Computed values

According to PET-MAD-S 1.6+D3(BJ) (machine-learned potential), Bi4As2Se3 [P-3m1] has a volume of 27.8 Å³ per atom.
At the vdW-DF3-opt1 level, PbGe2Si2 [R3m] shows a density of states N(E) averaged over approximately EF ± 0.2 eV of 0.086 states/eV per atom.
According to PBEsol+D3(BJ), monoclinic RbAgZnS2 [C2/c] has an electron effective mass m* of 0.20 m_e.
At the DFT-PBEsol level, monoclinic CdMg2SO2 [Cm] shows a polycrystalline transverse sound velocity of 2.299 km s⁻¹ and a θD from the mean sound velocity of 308.4 K.
According to MACE-MPA-0 (machine-learned potential), NbTaW2Si2 [Fmm2] has a lowest zone-centre optic mode frequency (negative when imaginary) of 78.77 cm^-1.
At the PET-OMat-S+D3(BJ) (machine-learned potential) level, monoclinic C2Cl4S2 [P21/c] (at 6 GPa) (remark: without LO-TO splitting) shows a highest optical phonon frequency at Γ of 840 cm^-1.
At the DFT-r2SCAN level, Sn3Pb3S2Se4 [C2] shows a lowest zone-centre optic mode frequency (negative when imaginary) of -37.51 cm^-1.
According to DFT-HSE06, orthorhombic CsIn3Br4 [Cmmm] (on the lattice of TlIn3Br4) has a calculated electronic band gap of 2.15 eV.
At the DFT-HSE06 level, rhombohedral Na3Ag3As2 [R-3m] shows a density of 4.729 g/cm3, a mean nearest-neighbour (NN) spacing of 2.780 Å, a length of lattice vector a of 5.684 Å, a lattice parameter c of 20.42 Å and an avg. distance from As to its 3 NNs of 2.560 Å.
At the PET-OMat-S (machine-learned potential) level, monoclinic Cu2Al2Te3S [C2] shows a volume of 25.3 Å³ per atom.
According to DD-r2SCANH, orthorhombic Ca5Se4Te [Immm] has a calculated electronic band gap of 3.23 eV.
At the HSE06+D3(BJ) level, monoclinic ZrMoS4 [Pm] shows a ΔEf of -1.22 eV per atom.
At the SevenNet-0 (machine-learned potential) level, cubic TiNi2 [Fd-3m] (remark: without LO-TO splitting) shows a highest optical phonon frequency at Γ of 403 cm^-1.
At the DFT-r2SCAN level, tetragonal ErLuV2O8 [I-4] (remark: doubtful) shows a hole effective mass (harmonic mean over directions) of 3.895 m_e.
At the r2SCAN+rVV10 level, Zr2S3Te [P3m1] (-0.5% biaxial strain in the (0001) plane) (remark: without LO-TO splitting) shows a highest optical phonon frequency at Γ of 335 cm^-1.
According to DFT-r2SCAN, trigonal PbZn3S3Te [P3m1] has a hole effective mass (harmonic mean over directions) of 0.357 m_e.
At the DFT (LDA) level, WRu2Zn [Fm-3m] (at 10 GPa) shows a calculated electronic band gap of 0.00 eV.
At the PET-OMat-S+D3(BJ) (machine-learned potential) level, CdGa4P4Se [R3m] shows a volume of 21.6 Å³ per atom.
At the DFT-r2SCAN level, CsKSe [P42/mmc] shows an electron effective mass m* of 0.35 m_e.
According to DFT-r2SCAN, orthorhombic Cd3STe2 [Imm2] (-3% biaxial strain in the (001) plane) has a ΔE vs. the undeformed cell of 7.992 meV/atom and a mean biaxial stress (tension positive) of -1.385 GPa.
At the PBEsol+DMFT level, cubic RhSn2 [Fm-3m] shows a largest screened d-shell local moment in the paramagnetic phase of 0.000 Bohr magnetons, a largest unscreened (instantaneous) d-shell local moment of 1.108 Bohr magnetons and a quasiparticle mass renormalization of 1.029.
According to PET-OMAD-S (machine-learned potential), MgHgS2 [R3m] has a lowest zone-centre optic mode frequency (negative when imaginary) of 42.77 cm^-1, a κl,avg (300 K) of 2.759 W/(m K), a lattice contribution to the thermal conductivity normal to the c axis at 300 K of 3.456 W/(m K), a κL along the c axis at 300 K of 1.365 W/(m K) and a directionally averaged lattice thermal conductivity at 300 K without isotope scattering of 2.793 W/(m K).
According to r2SCAN+D3(BJ), trigonal W2Ti2S7Se [P3m1] has a density of states N(E) averaged over approximately EF ± 0.4 eV of 0.253 states/eV per atom.
According to DFT-HSE06, hexagonal ScGa3O6 [P-6m2] has a length of lattice vector a of 3.235 Å, a lattice parameter c of 12.04 Å, a density of 5.328 g/cm3 and a mean nearest-neighbour (NN) spacing of 1.981 Å.
At the PET-MAD-S 1.6 (machine-learned potential) level, cubic Cs2RbAsF6 [Fm-3m] (+1.6% uniaxial strain along [110]) shows a ΔE vs. the undeformed cell of 0.436 meV/atom and a uniaxial tensile stress (negative in compression) of 0.427 GPa.
According to DFT-r2SCAN, tetragonal FeCuN [P4/nmm] (at 12 GPa) has a net spin moment of 1.14 μB per atom.
According to DFT-r2SCAN, trigonal Be2CdZnO4 [P3m1] (remark: doubtful) has a hole effective mass (harmonic mean over directions) of 1.094 m_e.
At the PET-MAD-S 1.6+D3(BJ) (machine-learned potential) level, BiSAt [P21/m] (+4.5% uniaxial strain along [100]) (remark: without LO-TO splitting) shows a highest optical phonon frequency at Γ of 249 cm^-1.
At the DFT-r2SCAN level, monoclinic ZnCdP4 [Pc] (+3% shear strain between [010] and [001]) shows a static k value of 10.4.
At the mBEEF level, delta-Al3Ni2 shows a density of states N(E) averaged over approximately EF ± 0.2 eV of 0.251 states/eV per atom.
According to rVV10, monoclinic HfTi3N4Br4 [Pm] has an electron effective mass m* of 1.42 m_e.
At the MS0 level, orthorhombic RhPtZnGa [Pmmm] (remark: doubtful) shows a mean Fermi velocity ⟨vF⟩ of 5.857 10⁵ m/s.